Simulation summary

According to r²SCAN molecular dynamics, the P primary knock-on atom (PKA) in InP (space group F4̄3m) (single 9.09 eV recoil event, 4 In nearest neighbours, 144-atom supercell at 0 K, initial velocity ~3° from [111] and 68° from the vector to one of those neighbours, aimed to miss the In atom 4.4 Å ahead by 2.2 Å) has an E_pot(t = 4.31 fs) − E_pot(perfect crystal) of 0.40 eV, an E_pot(t = 5.84 fs) − E_pot(perfect crystal) of 0.65 eV, an E_pot(t = 8.96 fs) − E_pot(perfect crystal) of 1.20 eV, an E_pot(t = 12.2 fs) − E_pot(perfect crystal) of 1.72 eV, an E_pot(t = 17.26 fs) − E_pot(perfect crystal) of 2.36 eV and an E_pot(t = 26.29 fs) − E_pot(perfect crystal) of 3.54 eV.
According to rev-vdW-DF2, adsorbed SiBr₂I₂ on the Mo–Si-terminated t-MoSi₂(110) surface (t = tetragonal) (remark: this method missed its lab check on binding energies) has an adsorption Gibbs free energy ΔG_ads(T, p) at T = 200 °C and p = 10 Pa, harmonic approximation of -1.62 eV, an adsorption Gibbs free energy ΔG_ads(T, p) at T = 300 °C and p = 10 Pa, harmonic approximation of -1.34 eV and an adsorption Gibbs free energy ΔG_ads(T, p) at T = 400 °C and p = 10 Pa, harmonic approximation of -1.08 eV.
According to r²SCAN-D4/SMD//B3LYP-D4, the aqueous oxidation of the Si-H bond of Si-H at a corner of a ten-atom cage cut from silicon and capped with H, as on a (111) face (a cluster model of silicon) by H2O2 (concerted oxidation pathway, an alternative to the lowest one located, 3 additional explicit waters, etchant concentration 1 mol/L) (remark: this method missed its lab check) has a free energy of activation ΔG_act (25 °C, max. rise from reactants or any prior minimum) of 112.7 kJ/mol.
According to HSE06 hybrid DFT, Si_{O} in α-NbO₂ (occupying 16f with 3 Nb neighbours at an average 2.04 Å) (remark: this charge state isn't settled) has a Si–O nearest-neighbour bond length for charge 0 of 1.77 angstrom and a Si off-site displacement, q = 0 of 1.33 angstrom.
According to HSE06 hybrid DFT, interstitial O in rutile SnO2 (space group P42/mnm) (net spin 1 μB at charge +1 and 0 μB at charge 0) (remark: such values missed their lab check) has a lattice relaxation energy in charge state +1, starting from the relaxed structure of charge state 0 of 1.32 eV, a S_HR in charge state +1, from the geometry of charge state 0 of 50, an effective vibrational quantum ħΩ at charge +1 along the generalized coordinate Q between charge states +1 and 0 of 22 meV, a lattice relaxation energy in charge state 0, starting from the relaxed structure of charge state +1 of 1.71 eV, a S_HR in charge state 0, from the geometry of charge state +1 of 54 and an effective vibrational quantum ħΩ at charge 0 along the generalized coordinate Q between charge states +1 and 0 of 28 meV.
According to optB88-vdW//rev-vdW-DF2, the N₂H₄ adsorbate on Ir(111) precovered with acetylacetonate (acac) at an areal density of 1.9 nm⁻² (1.61 nm² cell, acac: acetylacetonate) (remark: the same calculation in rev-vdW-DF2 missed its lab check on clean surfaces) has a binding energy to the surface (negative if bound) of -1.61 eV.
At the r²SCAN on r²SCAN+rVV10 geometries level, a surface Si atom (bonded to 2 Si, and to 2 O of the adsorbate; 0.4 Å above the adsorbate-free surface's top heavy atom) beside reacted acetylacetone (enol) (split into C5H7O2 (on Si) and H (on Si)) on bare Si(111), with adatoms and rest atoms (2×2) (surface concentration Γ = 0.65 nm⁻²) (remark: the real surface's full reconstruction is left out; other products may be lower) shows a Bader charge on Si in the ground state of 1.20 e and a Bader charge of Si with the core hole (hole charge included) of 0.79 e.
At the PBEsol ΔSCF on r²SCAN geometries level, Hf on Al's site next to interstitial O in α-Al2O3 (space group R-3c) (charge +1, atom: O with 1 O at 1.43 Å, 1 Al at 1.73 Å and 1 Hf at 2.25 Å, part of the defect) (remark: such values missed their lab check) shows an O 1s XPS chemical shift relative to the defect-free host of 1.92 eV.
At the TASK level, V_O–S complex near the a-HfO₂/a-In₂O₃ interface (0.0 Å into the a-HfO₂ from interface 1) (remark: one site in one model; the glass itself may hold the carrier; the defect moves or rebonds away from this site; includes a wider rearrangement of the stack; an unsure charge correction; its depth differs with its charge; the same calculation in HSE06 missed its lab check) shows a (+6/+4) charge transition level above the VBM of amorphous In₂O₃ of 0.79 eV and a (+4/0) charge transition level above the VBM of amorphous In₂O₃ of 1.12 eV.
At the RPBE level, a lone Pd adatom at a square-microfaceted A step on Zn(0001) (remark: the same calculation in r2SCAN+rVV10 missed its lab check on barriers; the adatom is metastable, as it's lower once it enters or rearranges the surface) shows an E_d for hopping along the lower side of the step edge of 0.173 eV.
According to PBEsol on HSE06 geometries, the (Al_{Zr} + W_{Hf}) complex in ordered Hf₀.₅Zr₀.₅O₂ (space group Pc) (polar orthorhombic phase, Hf and Zr in alternate (001) planes, charge +2, spin 1/2, about C1 symmetry, nucleus: Al with 6 O at 1.92 to 1.99 Å, part of the defect, 1.93 Å from the atom with the most spin) has a ²⁷Al C_Q of 3.40 MHz and a local spin population from Voronoi analysis of -0.007 electrons.
At the PBEsol on rescaled r²SCAN geometries level, an isolated [110] wire in vacuum, 0.44 nm in diameter, of Mo₃Al (space group Pm3̄n) (7-atom Al₂Mo₅ repeat unit) (remark: functionals differ widely on its moments) shows a N(E_F) of 0.773 states/(eV atom).
At the DFT (PBEsol) level, Znᵢ diffusion in periclase (MgO) (path: the lowest for long-range travel, charge 0) (remark: not checked against measurements) shows a barrier height for migration of 0.87 eV, a migration volume ΔV_m = ∂E_m/∂P of 3.0 Å3, a strain derivative of the migration barrier for biaxial strain in the (001) plane (tensile positive), minimum over orientations of -53 meV/%, a rate of change of the diffusion barrier with equibiaxial tensile strain in the (001) plane, highest value over orientations of -16 meV/%, a (∂E_m/∂ε)_min over orientations, uniaxial stress along [110], tension positive of -96 meV/% and a max. dE_m/dε over orientations (uniaxial stress ∥ [110], tensile ε > 0) of 46 meV/%.
According to DFT-LDA, a (110) superlattice of perovskite SrTiO3 and SrHfO3 (2 and 2 cation planes in turn, stress-free, space group Pc, pseudocubic axes a ≤ b) (remark: the same calculation in PBEsol on the r2SCAN+rVV10 structure missed its lab check) has a high-frequency dielectric constant along a of 5.19, a b-axis optical permittivity of 5.19 and an ε_∞ along c of 4.96.
At the r2SCAN meta-GGA level, Ge- and Ti-codoped o-Hf₀.₅Zr₀.₅O₂ (Pca2₁), Ge at 3.12% and Ti at 3.12% of the cation sublattice (σ = 0, one Hf₁₅Zr₁₅GeTiO₆₄ SQS supercell, coherent polarization reversal with polar/spacer layer exchange) (remark: not checked against measurements; another path to the same state is lower) shows a barrier height for polarization switching of 37.1 meV per formula unit.
According to HSE06-D3(BJ)//r²SCAN+rVV10 with a CCSD(T) cluster correction, the reaction O-H* + GeH4 → O-GeH3* + H2 (first ligand exchange) on low-cristobalite SiO₂(101) carrying 4.9 single (Q³) SiOH groups per 100 Å² (simulation box cross-sectional area: 1.63 nm2) (remark: r2SCAN+rVV10 missed its lab check on barriers) has a ΔE‡ relative to the adsorbed reactants of 2.28 eV, a transition-state energy relative to the separated reactants of 2.02 eV, a backward activation energy from the adsorbed product complex of 2.37 eV and an overall ΔE‡ including the desorption step (greatest rise from any state to any that follows it) of 2.28 eV.
At the B3LYP-D4/C-PCM with no outer waters level, aqueous [Mn(C5H7O2)(OH)(H2O)2] (distorted trigonal bipyramidal, sextet, ligand bound by 2 carbonyl O; ligand, in any protonation state: acetylacetonate) shows a bond length r(O-H) at the H bearing the most positive charge of 0.971 angstrom, a vibrational zero-point energy of 446.3 kJ/mol and a coordination number of manganese of 5.
At the HSE06 hybrid DFT level, a near-interface Ga vacancy, SiO₂ on (11̄00) GaN (1.5 Å into the GaN from interface 2, site bonded to 4 N) (remark: one site in one model) shows a net spin moment, q = -3 of 0.00 μB and a shortest N-N distance across the vacancy in charge state -3 of 3.60 angstrom.
According to r²SCAN on HSE06 geometries, the (B_{Ga} + Li_{Ga}) complex in alpha-GaN (charge -1, spin 1/2, about C1 symmetry, nucleus: N with 1 B at 1.61 Å and 2 Ga at 2.01 to 2.02 Å, with the most spin) (remark: in a test radical the isotropic part was over 25% off the all-electron value) has a ¹⁴N Fermi contact hyperfine constant of 56.1 MHz and an axial part b of the ¹⁴N hyperfine interaction (A∥ = a_iso + 2b) of 36.4 MHz.
According to HSE06-D3(BJ)//r²SCAN+rVV10, the reaction GaCl3(g) → GaCl2* + Cl* (dissociative adsorption; GaCl2 goes to the As atom and Cl to the In atom) at two bonded surface atoms (bare In and bare As) on clean InAs(110) (1.57 nm² cell) (remark: r2SCAN+rVV10 missed its lab check on barriers) has an activation energy with respect to the adsorbed reactant of 0.83 eV, a transition-state energy relative to the separated reactants of -1.67 eV and a reverse reaction barrier of 0.33 eV.
According to r²SCAN on HSE06 geometries, the (C_{N} + Zr_{Al}) complex in wurtzite AlN (space group P6₃mc) (charge -1, spin 1/2, about Cs symmetry, nucleus: N with 4 Al at 1.89 to 1.91 Å, 3.52 Å from the atom with the most spin) (remark: rough, as it's sensitive to the k-mesh; in a test radical the isotropic part was over 25% off the all-electron value) has a ¹⁴N Fermi contact hyperfine constant of 6.59 MHz and an axial part b of the ¹⁴N hyperfine interaction (A∥ = a_iso + 2b) of 0.35 MHz.
At the RPBE level, a Ga dangling bond back-bonded to three N atoms near the HfO₂/GaN(0001) interface (0.7 Å into the GaN from interface 1, the Ga face, (0001), of GaN against HfO2, total charge 0, reaction: Ga• + H2O → Ga-OH + H) (remark: one path at one site in one model; the end was held apart, and is no minimum; the released atom ends up bonded, not free; a doubtful saddle; no saddle lies above both ends; not checked against measurements) shows an activation energy of the reverse reaction of 0.00 eV.
According to HSE06 hybrid DFT, Li on Zn's site next to Si on Ga's site in InGaZnO4 (space group P2/m) (with its cations ordered, net spin 1 μB at charge +1 and 0 μB at charge 0) (remark: such values missed their lab check) has an effective vibrational quantum ħΩ at charge +1 along the generalized coordinate Q between charge states +1 and 0 of 24 meV, a lattice relaxation energy in charge state 0, starting from the relaxed structure of charge state +1 of 1.42 eV, a S_HR in charge state 0, from the geometry of charge state +1 of 42, an effective vibrational quantum ħΩ at charge 0 along the generalized coordinate Q between charge states +1 and 0 of 30 meV and a spectral width of the emission at T = 0 K (e⁻ capture, initial q = +1) of 0.46 eV.
According to r²SCAN on r²SCAN+rVV10 geometries, one H2 molecule in As₂Se₃ (amorphous) (one amorphous cell, at the diffusion path's bottleneck, nearest atom 1.52 Å from its center in the gas-free matrix, minimum penetrant–matrix distance H–Se 2.63 Å) (remark: not checked against measurements; a learned potential made the glass) has an overall permeation barrier along the optimal minimum-energy path (MEP) through the glass, referenced to the isolated gas species of 0.38 eV and an activation energy for diffusion, from the most stable site to the top of the easiest path through the glass of 0.39 eV.
At the r²SCAN+rVV10 level, the reaction Si-N + HCl → Si-Cl + H-N of one molecule with one Si-N bond in a-SiCN:H with 21 at.% H (modeled as Si₄₆N₃₂C₂₆H₂₈) (at one 1.71 Å bond picked for a low transition state and as typical, with the attacked Si bonded to 1 H and 3 N, and the leaving N to 1 H and 2 Si at angles of 92° and 131° to the bond, with the molecule beside it, before it reacts) (remark: the glass is a bond-switching model) shows a Si–N distance for the scissile bond (attacked to departing atom) of 1.71 angstrom, a Si–Cl distance (attacked atom to the molecule's Cl) of 3.85 angstrom, a separation between the incoming molecule's Cl and the transferred H of 1.36 angstrom and a N(leaving)–H(transferred) distance of 4.42 angstrom.
According to LC-ωPBE-D3(BJ)/SMD//B3LYP-D4, the aqueous cleavage of the Si-O bond of SiF3-OAl(OH)2(H2O) (a cluster model of a silicate of Al) by H3PO4 (3 further explicit waters, etchant at 1 mol/L, associative path) (remark: this method missed its lab check; includes the metal's uptake of water; the metal may hold too few waters; forms with a further bridge, which can be much lower, were left out) has a G(INT3, adduct) − G(separated reactants) at 25 °C of -29.0 kJ/mol, a ΔG(TS4) vs. separated reactants (H transfer, 25 °C) of -5.5 kJ/mol, a Gibbs free energy change from the separated reactants to the fourth intermediate (an adduct) at 25 °C of -29.1 kJ/mol, a Gibbs energy of the fifth transition state relative to the separated reactants, Si-O breaks and H transfer, 25 °C of 9.7 kJ/mol and a G_rel of the product complex (25 °C, reference: infinitely separated reactants) of -18.0 kJ/mol.
At the r²SCAN+rVV10 level, a surface Ta atom (bonded to 4 N, and to C of the adsorbate; 0.7 Å below the adsorbate-free surface's top heavy atom; one of 2 alike) beside reacted CF (split into C (on N and Ta) and F (on Ta)) on adsorbate-free cubic-phase TaN(100) with structural distortion (surface concentration Γ = 0.65 nm⁻²) (remark: the thin slab distorts; the surface is metastable, as it has a lower form; other products may be lower) shows a minimum bond distance r_min(Ta–N) of 2.13 angstrom, a largest bonded Ta–N distance of 2.28 angstrom and a Ta–C bond length to the adsorbate of 2.16 angstrom.
According to HSE06 hybrid DFT, the (Ca_{Zr} + Si_{Zr}) complex in monoclinic ZrO₂ (energetically preferred configuration in each charge state) (remark: not checked against measurements) has a formation energy relative to the unstrained crystal at -1.5% hydrostatic volume strain, charge -2, Fermi energy at the valence band edge of 160 meV, a formation energy relative to the unstrained crystal at +1.5% hydrostatic volume strain, charge -2, Fermi energy at the valence band edge of -132 meV, a formation enthalpy change of the defect in charge state -2 with -2% equibiaxial strain in the (001) plane, Fermi energy at the valence-band edge of 272 meV, a formation enthalpy change of the defect in charge state -2 with +2% equibiaxial strain in the (001) plane, Fermi energy at the valence-band edge of -314 meV, a ΔE^f (q = -2, E_F = E_v, σ ∥ [100], ε = -1%) of 170 meV and a ΔE^f (q = -2, E_F = E_v, σ ∥ [100], ε = +1%) of -176 meV.
According to r2SCAN meta-GGA, an N vacancy in the near-interface region of Si₃N₄ on polar-face GaN (Si₃N₄/GaN interface #2 (N-polar, (0001̄)), 2.2 Å on the amorphous Si₃N₄ side, bonded to 3 Si, E_F at the valence-band top of GaN, N₂ molecules as reference) (remark: one site in one model; not converged with the cell's size; not checked against measurements) has an E^f (q = +1) of -0.46 eV.
According to TASK, interstitial O near the interface of amorphous HfO2 on amorphous In3GaZn2O8 (1.0 Å into the amorphous HfO2 from interface 1, bonded to 2 Hf + 1 O + 1 Zn at charge +2, bonded to 1 Hf + 1 In + 1 Zn at charge -2) (remark: one site in one model; a metastable level in HSE06; the glass itself may hold the carrier; the same calculation in HSE06 missed its lab check) has a (-1/-2) charge transition level above the VBM of amorphous In₃GaZn₂O₈ of 0.33 eV.
At the PBE0-D3(BJ)/SMD//B3LYP-D4 level, aqueous Si-O hydrolysis of low-k OSG (cluster model Si(CH₃)(OH)₂-OH) (associative mechanism in pure water, 3 extra explicit H2O, alternative to the lowest-energy path found) (remark: this method missed its lab check) shows a free energy of activation ΔG_act (25 °C, max. rise from reactants or any prior minimum) of 110.4 kJ/mol.
At the ωB97M-V//ωB97X-D3(BJ) level, the vapor-phase conversion of SiH(CH₃)₃ and CH₃ into Si(CH₃)₃ and CH₄ by an abstraction mechanism (remark: this method missed its lab check on activation energies) shows an enthalpy barrier at 298 K with respect to the free reactants on the doublet potential energy surface of 37.6 kJ/mol.